{"compound": "tetragonal ordered In0.5Al0.5Sb", "space_group": "I-42d, #122", "system": "(110) facet, 6.7-Å-thick slab", "method": "revPBE+D3(BJ)", "ionization energy [eV]": 4.54}
{"compound": "monoclinic Sb3GaSeS3Te2", "space_group": "Cm, #8", "system": "two-dimensional crystal, number of layers: 2", "method": "HSE06@PBE", "remark": "doubtful", "ionization energy [eV]": 5.86}
{"compound": "CuPt-ordered In0.5Ga0.5As", "system": "(11-20) facet, 8.4-Å-thick slab", "method": "GGA-PBE", "ionization energy [eV]": 4.96}
{"compound": "orthorhombic Sb2S3", "space_group": "Pnma, #62", "system": "two-dimensional crystal, number of layers: 3", "method": "GGA-PBE", "ionization energy [eV]": 5.54}
{"compound": "rhombohedral PbSnSeTe", "space_group": "R3m, #160", "system": "(11-20) facet, 4.4-Å-thick slab", "method": "HSEsol", "ionization energy [eV]": 5.03}
{"compound": "HfTiO4", "space_group": "P21/c", "system": "(010) surface, 9.5 Å film", "method": "GGA-PBE", "ionization energy [eV]": 7.56}
{"compound": "Al6Se5S", "system": "two-dimensional crystal", "method": "PBE0@PBE", "ionization energy [eV]": 6.81}
{"compound": "orthorhombic HfSiO4", "space_group": "Cmmm, #65", "system": "(010) facet, 6.6-Å-thick slab", "method": "HSE06@PBE", "ionization energy [eV]": 8.59}
{"compound": "Ge2NBr", "space_group": "Pmn21", "system": "sheet, 2 layers", "method": "optB88-vdW", "ionization energy [eV]": 5.59}
{"compound": "rhombohedral ordered SnSe0.2Te0.8", "space_group": "R-3m, #166", "system": "(11-20) facet, 8.8-Å-thick slab", "method": "GGA-PBEsol", "ionization energy [eV]": 4.48}
{"compound": "monoclinic MgV2O6", "space_group": "C2/m, #12", "system": "(010) facet, 6.9-Å-thick slab", "method": "PBE+U", "ionization energy [eV]": 7.36}
{"compound": "InGaTe2", "space_group": "P63mc", "system": "sheet, 1 layer", "method": "r²SCAN+D3(BJ)-ATM", "remark": "doubtful", "ionization energy [eV]": 5.54}
{"compound": "rhombohedral ordered Mg0.5Zn0.5O", "space_group": "R3m, #160", "system": "(11-20) facet, 4.9-Å-thick slab", "method": "HSEsol", "ionization energy [eV]": 6.67}
{"compound": "Sc2AlN3", "system": "(001) film, about 13 Å thick, with Ga for the outermost Sc", "method": "GGA-PBE", "ionization energy [eV]": 4.81}
{"compound": "t-HfO2", "system": "(100) facet, 7.1-Å-thick slab", "method": "GGA-PBE", "ionization energy [eV]": 5.82}
{"compound": "rhombohedral ordered Ga0.5Al0.5Sb", "space_group": "R3m, #160", "system": "(11-20) facet, 4.4-Å-thick slab", "method": "HSE", "ionization energy [eV]": 5.41}